r2SCAN with HSE06 band edges run on BaPdS2O8 [C2/m], fluorine incorporated on the oxygen sublattice, Wyckoff position 4i (0.36, 0, 0.03) finished: (0/+1) charge transition level above the VBM = 2.16 eV, (0/+1) charge transition level below the CBM = 1.17 eV, (−1/0) charge transition level above the VBM = 2.22 eV, (−1/0) charge transition level below the CBM = 1.11 eV
r2SCAN with HSE06 band edges run on chalcopyrite copper thiogallate, hydrogen at an interstitial site (remark: further charges may be stable) finished: (−1/+1) charge transition level above the VBM = 1.27 eV, (−1/+1) charge transition level below the CBM = 0.88 eV
DD-RSH-CAM run on orthorhombic SiP2 [Pbam], Ge on P's site, site 4h at 0.11 0.61 0.5 finished: (0/+1) charge transition level above the VBM = 0.34 eV, (0/+1) charge transition level below the CBM = 1.61 eV, (−1/0) charge transition level above the VBM = 0.99 eV, (−1/0) charge transition level below the CBM = 0.96 eV
HSE06 run on tetrabasic lead sulfate (Pb5O4(SO4)), oxygen vacancy, at (0.14, 0.67, 0.21) on a 4e lattice site (remark: further charges may be stable) finished: (0/+2) charge transition level above the VBM = 2.21 eV, (0/+2) charge transition level below the CBM = 1.24 eV
DD-RSH-CAM run on HfSiO4 [I41/amd], interstitial As finished: (−1/0) charge transition level above the VBM = 5.47 eV, (−1/0) charge transition level below the CBM = 3.45 eV, (−3/−1) charge transition level above the VBM = 6.08 eV, (−3/−1) charge transition level below the CBM = 2.84 eV
HSE06 run on ZnMgSe2 [I-42d], zinc vacancy (remark: further charges may be stable) finished: (0/+2) charge transition level above the VBM = 0.58 eV, (0/+2) charge transition level below the CBM = 2.48 eV, (−1/0) charge transition level above the VBM = 1.13 eV, (−1/0) charge transition level below the CBM = 1.93 eV, (−2/−1) charge transition level above the VBM = 1.18 eV, (−2/−1) charge transition level below the CBM = 1.88 eV
r2SCAN with HSE06 band edges run on KTP-type potassium germanyl phosphate, antimony incorporated on the germanium sublattice, on the 4a site, fractional coordinates 0.13, 0.5, 0.56 finished: (−1/+1) charge transition level above the VBM = 3.94 eV, (−1/+1) charge transition level below the CBM = 1.70 eV
HSE06 run on Hg2MgS3 [Imm2], mercury antisite on the sulfur site, Wyck. 4d, x/a = 0, y/b = 0.16, z/c = 0.25 (remark: From another starting structure this defect rearranged the whole cell, so a lower form exists, its energies are upper limits, and its levels may be wrong) finished: (+1/+2) charge transition level above the VBM = 1.50 eV, (+1/+2) charge transition level below the CBM = 0.04 eV, (0/+1) charge transition level above the VBM = 1.53 eV, (0/+1) charge transition level below the CBM = 0.01 eV